Calculated properties

Within r2SCAN+rVV10, the (10-1) surface plane of monoclinic niobium vanadium carbide (NbV₅C₃) in C2/m is found to have a workfunction of 3.44 eV. Within r2SCAN, tetragonal palladium copper gallium phosphide (Pd₄CuGaP) in P4/mmm is found to have an enthalpy of formation of -0.49 eV atom⁻¹. Pr2GaAl2Ge in Pmm2 was studied in r2SCAN+rVV10, where its density ρ equals 5.74 g/cm^3, its decomposition energy (negative if stable) equals 32 meV per atom and its density of states at the Fermi energy equals 0.33 per eV per atom. monoclinic lithium copper manganese oxide (Li₄Cu₃Mn₅O₁₆) in C2/m was studied in r2SCAN, where its calculated energy band gap equals 0.00 eV. Within r2SCAN, tetragonal GdPt₂In₅Sn₂ intermetallic in I-4m2 is found to have a mean atomic volume of 23.2 Å3/atom. niningerite (magnesium sulfide) was studied in the study of doping limits (r2SCAN, against HSE06's band edges), where its n-type doping limit below the conduction band minimum equals 0.10 eV and its p-type pinning level E_pin − E_VBM equals 0.03 eV. Within r2SCAN+rVV10, the (101) surface plane of orthorhombic ScNiZn intermetallic in Pnma (NM calculation) is found to have a workfunction of 3.62 eV. monoclinic In₄Se₃S₂ in C2/m was studied in r2SCAN+rVV10, where its bulk modulus B_0 equals 26 GPa. Within r2SCAN, orthorhombic calcium zinc germanide (Ca₃Zn₂Ge₃) in Cmcm is found to have a calculated energy band gap of 0.00 eV. Within r2SCAN+rVV10, cubic PtGeTe in P2₁3 is found to have an enthalpy of formation of -0.48 eV atom⁻¹. Within r2SCAN, orthorhombic scandium zinc sulfide (Sc₄ZnS₂) in Cmcm is found to have a mean atomic volume of 19.6 Å3/atom. A neutral missing Fe atom in orthorhombic Fe₃Ir₅ intermetallic in Cmmm was studied in r2SCAN, where its total magnetic moment change ΔM upon vacancy formation equals 3.11 μ_B.